Simulation summary

Ta4Pd [P4/nmm] was studied in DFT-r2SCAN, where its density equals 15.87 g/cm³, its ΔE vs. competing phases equals 6 meV/atom, its cohesive energy per atom equals 7.34 eV/atom and its total density of states (TDOS) at EF equals 0.94 per eV per atom. HgZn2Te2Se [Cmc21] was studied in r2SCAN+rVV10, where its density equals 6.53 g/cm³, its ΔE vs. competing phases equals 47 meV/atom and its cohesive energy per atom equals 2.41 eV/atom. Within DFT-r2SCAN, the (310) surface of SrCu4Al2 [I4/mcm] (remark: on (310), next to Al and Sr) is found to have a DFT-r2SCAN energy of side-by-side CH4 dissociation products of -0.36 eV. CdZnSb2 [P212121] was studied in DFT-HSE06, where its computed band-gap energy equals 0.5 eV.